## iron tantalum selenide (FeTaSe₄), nanosheet, +3.6% uniaxial strain along a shortest lattice vector
PET-MAD-S 1.6 (machine-learned potential) results
strain energy per atom: 8.646 meV/atom
in-plane uniaxial stress (+ tensile, − compressive): 2.454 N/m

## AgAlC₂O₆ in R-3
DFT (r2SCAN) results
theoretical energy gap: 3.66 eV

## tungsten molybdenum oxide (WMoO₄) in P-6m2, -0.5% uniaxial strain along [1-100]
GW (G0W0@PBEsol) results
theoretical energy gap: 1.29 eV

## InS, sheet
DFT (r2SCAN) results
conduction band minimum below the vacuum level: 4.37 eV

## magnesium zinc tin oxide (MgZnSn₂O₆) in R3
DFT-PBEsol results
density: 6.172 g/cc
mean nearest-neighbour (NN) spacing: 2.035 Å
a: 5.290 Å
unit-cell edge length c: 14.09 Å
mean Mg-site bond distance (CN = 6): 2.122 Å

## Fe-Pd compound Fe₅Pd in P-3m1
DFT-PBEsol results
theoretical energy gap: 0.00 eV

## huebnerite MnWO₄, spins alternating (001) planes
DFT-PBEsol results
magnetization M: 0.00 μ_B/atom

## copper cobalt oxide (CuCo₂O₄) in Fd-3m, -0.8% biaxial strain in the (001) plane
DFT-PBE results
volume: 9.5 A^3/atom

## BaCrO3 in Pm-3m, on the lattice of BaMoO3
DFT (LDA) results
magnetization M: 0.40 μ_B/atom

## Fe-Pt-Co compound Fe₂Pt₂Co₃ in I4/mmm, +3% biaxial strain in the (100) plane
DFT-PBE results
unit-cell edge length c: 25.97 Å
density: 12.13 g/cc
mean nearest-neighbour (NN) spacing: 2.565 Å
d_min(Fe–first shell): 2.611 Å
longest center-to-vertex distance in the Fe coordination polyhedron: 2.739 Å
strain component in the direction normal to (100): -1.819 %

## Mn₂SeTe in R-3m
DFT-PBEsol results
magnetization M: 0.00 μ_B/atom

## Ga2SeS, sheet, +1% biaxial strain in its plane
DFT-PBE results
theoretical energy gap: 2.11 eV

## MoAl12 in Im-3, +0.75% shear strain between [110] and [001]
DFT-PBEsol results
average DOS within approximately ±0.4 eV of the Fermi level: 0.321 states/eV per atom
strain energy per atom: 0.143 meV/atom
shear stress τ: 0.399 GPa

## titanium niobium nitride (Ti₃Nb₂N₅) in Immm, -1% biaxial strain in the (001) plane
DFT (r2SCAN) results
volume: 9.9 A^3/atom

## GeHf₂N₄ in P2₁/m
hybrid DFT (HSE06) results
theoretical direct gap E_g,dir: 2.574 eV

## lithium gold antimonide (LiAuSb) in P4/nmm
DFT (LDA) results
formation enthalpy: -0.20 eV/atom